| compound | space group | case | theory | result |
|---|---|---|---|---|
| (010) CoPTe surface | P2_1/c, No. 14 | 5.8 Å film | HSE06 | calculated Eg 0.81 eV |
| Pt4Se10Ti | P-3m1, No. 164 | - | r2SCAN | density of states N(E) averaged over approximately EF ± 0.4 eV 0.221 states/eV per atom |